Relaxed structures from a DFT study of CH2OH adsorbed on Al/Cu-terminated θ-CuAl2(101)

They can include metastable forms and reference structures, such as a clean host or a free molecule. Learned potentials proposed many of the starting structures, and made any amorphous part.

A slab (Al48CCu24H3O), relaxed in rev-vdW-DF2 with the first 30 atoms held:
77
Lattice="12.0884 0 0 -3.0221 11.6434 0 0 0 22.5" pbc="T T F"
Al 3.979 2.763 6
Al 10.023 2.763 6
Al 0.957 6.644 6
Al 7.001 6.644 6
Al -2.065 10.525 6
Al 3.979 10.525 6
Cu 0 1.254 6.348
Cu 6.044 1.254 6.348
Cu 3.022 5.135 6.348
Cu 9.066 5.135 6.348
Cu 0 9.016 6.348
Cu 6.044 9.016 6.348
Al 0.957 3.626 6.696
Al 7.001 3.626 6.696
Al 3.979 7.507 6.696
Al 10.023 7.507 6.696
Al 0.957 11.388 6.696
Al 7.001 11.388 6.696
Al 2.065 1.235 7.896
Al 8.11 1.235 7.896
Al -0.957 5.116 7.896
Al 5.088 5.116 7.896
Al 2.065 8.997 7.896
Al 8.11 8.997 7.896
Cu 3.022 3.607 8.244
Cu 9.066 3.607 8.244
Cu 0 7.488 8.244
Cu 6.044 7.488 8.244
Cu 3.022 11.369 8.244
Cu 9.066 11.369 8.244
Al 5.083 2.09 8.591
Al 11.106 2.074 8.582
Al 2.024 5.946 8.573
Al 8.086 5.963 8.591
Al -0.964 9.843 8.636
Al 5.054 9.84 8.595
Al 0.95 3.568 9.741
Al 3.993 7.423 9.671
Al 7.003 11.327 9.746
Al 0.98 11.366 9.74
Al 7.021 3.572 9.765
Al 10.017 7.444 9.762
Cu 9.044 2.042 10.135
Cu 2.998 2.056 10.122
Cu -0.04 5.916 10.14
Cu 6.03 5.926 10.149
Cu 3.022 9.805 10.212
Cu 9.025 9.802 10.158
Al 0.951 0.514 10.482
Al 7.025 0.454 10.519
Al 4.013 4.359 10.487
Al 10.001 4.376 10.508
Al 0.918 8.259 10.507
Al 6.909 8.292 10.565
Al 5.025 1.979 11.644
Al 11.091 2.01 11.631
Al 1.994 5.764 11.623
Al 8.054 5.894 11.642
Al -1.018 9.803 11.707
Cu 2.997 8.003 11.864
Al 4.937 9.761 11.921
Cu 2.991 0.464 11.994
Cu 9.124 0.456 12.015
Cu -0.02 4.3 12.032
Cu 6.073 4.285 12.03
Cu 9.075 8.199 12.035
Al 7.691 2.478 12.347
Al 1.67 2.556 12.334
Al -1.384 6.396 12.34
Al 4.702 6.364 12.343
Al 7.683 10.285 12.337
Al 1.699 10.416 12.283
O 4.233 10.198 13.755
C 2.76 10.22 14.02
H 4.62 11.081 13.962
H 2.547 9.296 14.577
H 2.571 11.069 14.693

A slab (Al48CCu24H3O), relaxed in rev-vdW-DF2 with the first 30 atoms held:
77
Lattice="12.0884 0 0 -3.0221 11.6434 0 0 0 22.5" pbc="T T F"
Al 3.979 2.763 6
Al 10.023 2.763 6
Al 0.957 6.644 6
Al 7.001 6.644 6
Al -2.065 10.525 6
Al 3.979 10.525 6
Cu 0 1.254 6.348
Cu 6.044 1.254 6.348
Cu 3.022 5.135 6.348
Cu 9.066 5.135 6.348
Cu 0 9.016 6.348
Cu 6.044 9.016 6.348
Al 0.957 3.626 6.696
Al 7.001 3.626 6.696
Al 3.979 7.507 6.696
Al 10.023 7.507 6.696
Al 0.957 11.388 6.696
Al 7.001 11.388 6.696
Al 2.065 1.235 7.896
Al 8.11 1.235 7.896
Al -0.957 5.116 7.896
Al 5.088 5.116 7.896
Al 2.065 8.997 7.896
Al 8.11 8.997 7.896
Cu 3.022 3.607 8.244
Cu 9.066 3.607 8.244
Cu 0 7.488 8.244
Cu 6.044 7.488 8.244
Cu 3.022 11.369 8.244
Cu 9.066 11.369 8.244
Al 5.055 2.078 8.595
Al 11.125 2.08 8.636
Al 2.061 5.971 8.591
Al 8.084 5.956 8.582
Al -0.998 9.827 8.573
Al 5.064 9.844 8.591
Al 0.98 3.604 9.74
Al 7.003 3.565 9.746
Al 10.017 7.45 9.741
Al 0.971 11.305 9.671
Al 3.999 7.454 9.765
Al 6.995 11.325 9.762
Cu -0.024 5.938 10.121
Cu 6.022 5.924 10.135
Cu 3.008 9.808 10.149
Cu 9.026 9.797 10.14
Cu 3.023 2.043 10.212
Cu 9.026 2.04 10.158
Al 0.918 0.497 10.507
Al 4.003 4.336 10.519
Al 10.017 4.395 10.482
Al 0.99 8.24 10.487
Al 6.979 8.258 10.508
Al 6.91 0.529 10.565
Al 2.004 5.861 11.643
Al 8.069 5.891 11.63
Al -1.029 9.646 11.624
Al 5.032 9.775 11.642
Al 11.072 2.041 11.708
Cu 2.996 0.242 11.866
Al 4.938 1.998 11.919
Cu 9.075 0.437 12.035
Cu -0.031 4.346 11.993
Cu 6.103 4.338 12.015
Cu 3.051 8.166 12.03
Cu 9.047 8.181 12.032
Al 7.684 2.524 12.336
Al 1.703 2.657 12.282
Al -1.352 6.437 12.334
Al 4.67 6.36 12.346
Al 1.679 10.246 12.343
Al 7.682 10.277 12.341
O 4.239 2.438 13.754
C 2.766 2.482 14.02
H 4.64 3.313 13.966
H 2.543 1.575 14.599
H 2.588 3.351 14.672

A slab (Al48CCu24H3O), relaxed in rev-vdW-DF2 with the first 30 atoms held:
77
Lattice="12.0884 0 0 -3.0221 11.6434 0 0 0 22.5" pbc="T T F"
Al 3.979 2.763 6
Al 10.023 2.763 6
Al 0.957 6.644 6
Al 7.001 6.644 6
Al -2.065 10.525 6
Al 3.979 10.525 6
Cu 0 1.254 6.348
Cu 6.044 1.254 6.348
Cu 3.022 5.135 6.348
Cu 9.066 5.135 6.348
Cu 0 9.016 6.348
Cu 6.044 9.016 6.348
Al 0.957 3.626 6.696
Al 7.001 3.626 6.696
Al 3.979 7.507 6.696
Al 10.023 7.507 6.696
Al 0.957 11.388 6.696
Al 7.001 11.388 6.696
Al 2.065 1.235 7.896
Al 8.11 1.235 7.896
Al -0.957 5.116 7.896
Al 5.088 5.116 7.896
Al 2.065 8.997 7.896
Al 8.11 8.997 7.896
Cu 3.022 3.607 8.244
Cu 9.066 3.607 8.244
Cu 0 7.488 8.244
Cu 6.044 7.488 8.244
Cu 3.022 11.369 8.244
Cu 9.066 11.369 8.244
Al 5.058 2.08 8.575
Al 11.127 2.071 8.614
Al 2.055 5.982 8.587
Al 8.091 5.962 8.596
Al 5.079 9.84 8.589
Al -0.951 9.857 8.595
Al 0.952 3.612 9.698
Al 7.008 3.564 9.756
Al 4.002 7.438 9.77
Al 10.032 7.457 9.752
Al 0.961 11.344 9.827
Al 7.017 11.318 9.762
Cu -0.025 5.937 10.131
Cu 3.02 9.791 10.137
Cu 9.061 9.808 10.143
Cu 9.072 2.044 10.15
Cu 2.999 2.053 10.166
Cu 6.028 5.914 10.15
Al 0.999 0.502 10.532
Al 7.064 0.456 10.499
Al 3.967 4.381 10.506
Al 10.016 4.386 10.499
Al 0.986 8.239 10.482
Al 7.011 8.252 10.509
Al 5.122 2.001 11.501
Al -0.974 9.751 11.601
Al 11.142 2.019 11.683
Al 1.984 5.872 11.674
Al 8.051 5.874 11.668
Al 5.052 9.753 11.655
Cu 9.121 0.435 12.04
Cu -0.025 4.337 12.003
Cu 3.062 8.16 12.034
Cu 9.091 8.192 12.029
Cu 6.054 4.292 12.053
Cu 3.081 0.464 12.157
Al 1.79 2.77 12.244
Al 7.747 2.538 12.341
Al -1.372 6.405 12.342
Al 1.665 10.203 12.335
Al 7.717 10.274 12.343
Al 4.672 6.356 12.363
O 2.651 2.811 13.94
H 3.512 3.29 13.915
C 2.91 1.295 13.988
H 2.076 0.92 14.597
H 3.84 1.171 14.557

A slab (Al48CCu24H3O), relaxed in rev-vdW-DF2 with the first 30 atoms held:
77
Lattice="12.0884 0 0 -3.0221 11.6434 0 0 0 22.5" pbc="T T F"
Al 3.979 2.763 6
Al 10.023 2.763 6
Al 0.957 6.644 6
Al 7.001 6.644 6
Al -2.065 10.525 6
Al 3.979 10.525 6
Cu 0 1.254 6.348
Cu 6.044 1.254 6.348
Cu 3.022 5.135 6.348
Cu 9.066 5.135 6.348
Cu 0 9.016 6.348
Cu 6.044 9.016 6.348
Al 0.957 3.626 6.696
Al 7.001 3.626 6.696
Al 3.979 7.507 6.696
Al 10.023 7.507 6.696
Al 0.957 11.388 6.696
Al 7.001 11.388 6.696
Al 2.065 1.235 7.896
Al 8.11 1.235 7.896
Al -0.957 5.116 7.896
Al 5.088 5.116 7.896
Al 2.065 8.997 7.896
Al 8.11 8.997 7.896
Cu 3.022 3.607 8.244
Cu 9.066 3.607 8.244
Cu 0 7.488 8.244
Cu 6.044 7.488 8.244
Cu 3.022 11.369 8.244
Cu 9.066 11.369 8.244
Al 5.057 2.07 8.614
Al 11.101 2.082 8.59
Al 2.045 5.961 8.582
Al 8.102 5.974 8.585
Al -0.979 9.846 8.588
Al 5.054 9.837 8.577
Al 0.958 3.567 9.741
Al 7 3.597 9.704
Al 3.979 7.449 9.742
Al 7.017 11.318 9.693
Al 10.036 7.453 9.752
Al 0.949 11.331 9.757
Cu -0.014 5.931 10.129
Cu 6.026 5.93 10.132
Cu 2.987 9.8 10.141
Cu 9.054 9.812 10.145
Cu 2.969 2.038 10.157
Cu 9.091 2.051 10.232
Al 6.947 0.514 10.502
Al 10.072 4.329 10.537
Al 3.99 4.381 10.497
Al 7.031 8.234 10.489
Al 0.943 8.262 10.505
Al 0.789 0.563 10.618
Al 2.04 5.891 11.632
Al 5.015 9.658 11.635
Al -1.011 9.779 11.63
Al 5.04 2.037 11.7
Al 8.061 5.851 11.652
Cu 9.007 0.268 11.884
Cu 3.022 0.441 12.03
Cu 6.043 4.337 12.02
Cu 0.072 4.356 12.01
Cu 3.009 8.184 12.033
Cu 9.089 8.172 12.024
Al 10.96 2.051 12.115
Al 1.67 2.559 12.336
Al 7.793 2.698 12.254
Al -1.346 6.406 12.326
Al 4.706 6.44 12.333
Al 7.703 10.248 12.325
Al 1.645 10.292 12.336
O 8.723 2.641 13.922
C 10.202 2.325 14.022
H 10.661 3.211 14.485
H 10.29 1.466 14.702
H 8.396 3.156 14.686

A slab (Al48CCu24H3O), relaxed in rev-vdW-DF2 with the first 30 atoms held:
77
Lattice="12.0884 0 0 -3.0221 11.6434 0 0 0 22.5" pbc="T T F"
Al 3.979 2.763 6
Al 10.023 2.763 6
Al 0.957 6.644 6
Al 7.001 6.644 6
Al -2.065 10.525 6
Al 3.979 10.525 6
Cu 0 1.254 6.348
Cu 6.044 1.254 6.348
Cu 3.022 5.135 6.348
Cu 9.066 5.135 6.348
Cu 0 9.016 6.348
Cu 6.044 9.016 6.348
Al 0.957 3.626 6.696
Al 7.001 3.626 6.696
Al 3.979 7.507 6.696
Al 10.023 7.507 6.696
Al 0.957 11.388 6.696
Al 7.001 11.388 6.696
Al 2.065 1.235 7.896
Al 8.11 1.235 7.896
Al -0.957 5.116 7.896
Al 5.088 5.116 7.896
Al 2.065 8.997 7.896
Al 8.11 8.997 7.896
Cu 3.022 3.607 8.244
Cu 9.066 3.607 8.244
Cu 0 7.488 8.244
Cu 6.044 7.488 8.244
Cu 3.022 11.369 8.244
Cu 9.066 11.369 8.244
Al 5.079 2.087 8.598
Al 11.11 2.077 8.591
Al 2.061 5.974 8.586
Al 8.098 5.959 8.591
Al -0.963 9.836 8.617
Al 5.041 9.836 8.591
Al 0.954 3.583 9.739
Al 7.007 11.322 9.745
Al 0.939 11.362 9.72
Al 7.029 3.557 9.758
Al 3.998 7.439 9.787
Al 10.036 7.441 9.765
Cu 9.051 2.035 10.14
Cu 2.994 2.068 10.111
Cu -0.01 5.935 10.143
Cu 6.046 5.904 10.141
Cu 9.067 9.809 10.148
Cu 2.982 9.818 10.223
Al 0.922 0.537 10.485
Al 6.996 0.501 10.508
Al 4.028 4.351 10.471
Al 10.019 4.384 10.506
Al 7.059 8.22 10.499
Al 0.992 8.274 10.553
Al 5.121 9.766 11.535
Al 2.049 5.81 11.588
Al 4.99 1.997 11.698
Al 11.068 2.017 11.67
Al 8.069 5.874 11.662
Al -0.951 9.819 11.668
Cu 9.104 0.422 12.031
Cu 2.934 0.506 11.985
Cu 6.101 4.249 12.028
Cu 0.002 4.322 12.025
Cu 3.135 8.089 12.045
Cu 9.117 8.205 12.04
Al 1.657 2.58 12.338
Al -1.354 6.404 12.348
Al 7.75 10.306 12.336
Al 1.873 10.799 12.285
Al 7.738 2.494 12.359
Al 4.728 6.27 12.362
O 2.592 8.721 13.997
C 2.482 10.183 14.099
H 3.465 10.621 14.35
H 3.156 8.363 14.707
H 1.768 10.432 14.901
